La2PdAgSb4 (space group P-4m2)
functional: r2SCAN
density of states within about 0.4 eV of the Fermi energy: 0.523 states/eV per atom

CsFeCl4 (space group Pnma), neutral Fe vacancy, 24-atom cell, from the pure elements
functional: r2SCAN
formation enthalpy: 5.6 eV